Simulation summary

Crystal & Space group & System & Method & Electronic density of states near the Fermi level (within about 0.2 eV) [states/eV per atom] \\
\hline
YAlSi2 & P-3m1 & (10-11) surface, 16.9 Å film & DFT (r2SCAN) & 0.297 \\